DFT results

At the r2SCAN+D3(BJ) level, C18H12N2Se2 [P-1] (remark: doubtful: it relaxed to a cell whose proportions differ from the given one's by over 8%) shows a calculated smallest direct gap of 0.605 eV.

At the r2SCAN level, Ga3Al3P4As2 [P3m1, trigonal] shows a calculated smallest direct gap of 1.964 eV.

At the HSE06 level, Cs2InH5 [P4/mmm] (-1% uniaxial strain along [110]) shows a calculated smallest direct gap of 2.901 eV, a hole mass (harmonic mean over directions) of 0.784 m_e, an energy relative to the unstrained cell of 0.136 meV/atom and a uniaxial stress, positive in tension of -0.146 GPa.

At the r2SCAN0 level, AuHg2InS4 [Cm, monoclinic] shows a calculated smallest direct gap of 0.778 eV.

At the LDA level, Cu2B2S3Se [Pc] (+1.5% uniaxial strain along [100]) shows a calculated smallest direct gap of 1.708 eV.

According to HSE06, MgGaAlSe2STe [P1, triclinic] has a calculated smallest direct gap of 2.944 eV and a hole mass (harmonic mean over directions) of 1.041 m_e.

At the GW (G₀W₀@r2SCAN) level, Ba2Hf2ZrO8 [C2/m, monoclinic] shows a calculated smallest direct gap of 6.031 eV.

According to HSEsol, pyrite-type GeN2 [Pa-3, cubic] (-0.5% (001) biaxial strain) has a calculated smallest direct gap of 4.429 eV.

At the HSE06 level, K3BAs2 [C2/c, monoclinic] shows a calculated smallest direct gap of 2.408 eV and a hole mass (harmonic mean over directions) of 0.933 m_e.

According to HSE06, ZnIn4P4Te [R3m, rhombohedral] has a calculated smallest direct gap of 1.220 eV.

At the LDA level, Li2CdGeTe4 [I-42m] shows a calculated smallest direct gap of 0.664 eV.

At the LDA level, PbAl2ZrO6 [R32, rhombohedral] shows a calculated smallest direct gap of 2.750 eV.

At the HSE06 level, CaHfN2 [I41/amd, tetragonal] shows a calculated smallest direct gap of 1.078 eV and a hole mass (harmonic mean over directions) of 0.408 m_e.

At the evGW0@PBEsol level, Rb2MgIBr3 [Immm, orthorhombic] (1.5 GPa) shows a calculated smallest direct gap of 6.271 eV.

At the r2SCAN level, Hg3SbI3 [Pm, monoclinic] shows a calculated smallest direct gap of 0.555 eV.

At the HSE06 level, Rb2CaMn2Te4 [C2/m, monoclinic] (at the lattice parameters of Cs2CaMn2Te4) shows a calculated smallest direct gap of 2.721 eV and a largest spin moment on one atom of 4.444 μB.

According to PBEsol+D3, Mg2PN3 [Cmc21] (+2.4% uniaxial strain along [010]) has a calculated smallest direct gap of 4.250 eV.

According to DD-RSH-CAM, AlSF [P21/m, monoclinic] has a calculated smallest direct gap of 6.797 eV.

At the SCAN0 level, ordered RhSbSe0.25S0.75 [R3, rhombohedral] (+3% (0001) biaxial strain) shows a calculated smallest direct gap of 2.502 eV.

At the HSEsol level, Bi3SbSeTe5 [Pm] (+1% biaxial strain in the (001) plane) shows a calculated smallest direct gap of 0.445 eV.

According to r2SCAN, ordered SrTe0.8Se0.2 [C2/m, monoclinic] has a calculated smallest direct gap of 2.636 eV.

According to N12, AuRhSe2 [P63/mmc] has a calculated smallest direct gap of 0.735 eV.

According to r2SCAN, Zn3Al2S5Se [R3, rhombohedral] (+1% (0001) biaxial strain) has a calculated smallest direct gap of 2.862 eV.

According to HSE06, Hf3SnS5Se3 [P3m1, trigonal] has a calculated smallest direct gap of 1.747 eV.

At the M08-SO level, Cu3AgZn2Si2Se8 [C2, monoclinic] shows a calculated smallest direct gap of 3.630 eV.

According to rVV10, C8H6I4 [P-1] has a calculated smallest direct gap of 2.276 eV.

According to HSE06, NaSr4Ta3O12 [Im-3m, cubic] has a calculated smallest direct gap of 4.742 eV.

At the HSE12s+SOC level, ordered Mg5N2Se0.5S1.5 [P1, triclinic] shows a calculated smallest direct gap of 2.441 eV and a hole mass (harmonic mean over directions) of 0.492 m_e.

At the PBEsol level, CuAuBi2Te6 [Cm, monoclinic] (uniaxial strain ∥ [001]: +1.6%) (remark: doubtful: the gap is so narrow that the bands may be crossed or inverted) shows a calculated smallest direct gap of 0.156 eV.

According to HSE06@PBE, Sr2SbTaO6 [C2/m, monoclinic] (6 GPa) has a calculated smallest direct gap of 2.388 eV.

At the RS-DDH level, Nb2SbO7F [Cmmm, orthorhombic] shows a calculated smallest direct gap of 3.924 eV.

According to r2SCAN, In4Ga3P3As4 [R3m, rhombohedral] (3 GPa) has a calculated smallest direct gap of 0.506 eV.